First-principles data

Task: estimate the DFT (r2SCAN) result for orthorhombic Al4CuPt3 in Pmmm, No. 47.
Answer: formation energy per atom -0.8 eV/atom

Q: What does DFT-PBEsol give for rhombohedral ZnCo4Si3 in R3, No. 146?
A: The formation energy per atom is -0.5 eV/atom.

Q: What does rev-vdW-DF2 give for trigonal VHfSe2Te2 in P3m1, No. 156?
A: The formation energy per atom is -0.8 eV/atom.

Task: estimate the PET-MAD-S 1.6 (machine-learned potential) result for Hf6GeAs2 in P3.
Answer: formation energy per atom -0.8 eV/atom